Calculated properties

PBEsol on r²SCAN geometries gives iron replacing aluminum at the intrinsic stacking fault on the (111) plane in Al [Fm-3m, No. 225] (remark: not checked against measurements; the reference site may not be converged; this method finds another magnetic state) an E_seg at the site nearest the fault plane, negative for binding of 0.108 eV and an E_seg at the most stable site near the fault, negative for binding of -0.076 eV.